compound, space group, system, functional, remark, result
NiCu₂Al(100) slab, #119, 3.6 Å film, PBEsol, -, surface energy 1.98 J/m^2
Zn4O3S, I-42m, -, RS-DDH, -, computed maximum bandgap in the neighbourhood of the Fermi energy 2.332 eV; computed energy gap between occupied and unoccupied states 2.332 eV
Nb₂Se₉, #15, "neutral selenium vacancy defect (VSe) (site 5 of 5), 44-atom cell, Se-rich", vdW-DF, doubtful: it includes the strain energy of another functional's geometry, defect formation enthalpy ΔH_f 0.44 eV
Nb₈V, #139, -, HSE06, -, formation enthalpy 0.03 eV atom⁻¹